Calculated properties

| Crystal | Case | Method | Remark | Vertical charge transition level above the VBM of amorphous InGaZn4O7 (charge +3 → +4) [eV] | Franck-Condon shift in the final state of the +3 → +4 charge transition [eV] | Mass-weighted structural difference between the equilibrium geometries in charge states +4 and +3 [amu^½ Å] |
|---|---|---|---|---|---|---|
| O-site N near the a-HfO2/a-InGaZn4O7 interface | 0.8 Å into the amorphous InGaZn4O7 from interface 2, at a site bonded to 1 Hf + 1 In + 2 Zn | HSE06 | one site in one model; one charge is only metastable; the glass itself may hold the carrier; includes a wider rearrangement of the stack; not converged with the cell's size; this method missed its lab check; includes rebonding | 0.37 | 2.10 | 17.2 |